At the r2SCAN+rVV10 level, ordered Cs1.5Rb0.5TlBr3 (space group C2/m) shows an electron effective mass in a direction tilted 6 degrees from the a axis of 0.55 m0, an electron effective mass along the b axis of 0.56 m0 and a me* at 6° from the ab-plane normal of 0.89 m0.
According to r2SCAN+U+rVV10, Co9FeO20 (space group P-1) has an electron effective mass in a direction tilted 3 degrees from the a axis of 12 m0.